Simulation summary

Within r²SCAN linear response, LuYCo4 (F-43m, No. 216) (transition: Curie) is found to have a mean-field Curie temperature from linear-response theory of 1031 K, a linear-response Curie–Weiss temperature Θ_CW of 1031 K, a magnon bandwidth from linear-response theory of 705 meV and a linear-response spin-wave stiffness constant of 613 meV Å².
Fe5O8 (P4332) (transition: Curie) was studied in r²SCAN linear response, where its mean-field Curie temperature from linear-response theory equals 1413 K, its linear-response Curie–Weiss temperature Θ_CW equals -1310 K and its linear-response spin-wave stiffness constant equals 1763 meV Å².
Within r²SCAN linear response, Ni8Cu (I4/mmm, No. 139) (transition: Curie) is found to have a mean-field Curie temperature from linear-response theory of 792 K, a linear-response Curie–Weiss temperature Θ_CW of 791 K and a magnon bandwidth from linear-response theory of 906 meV.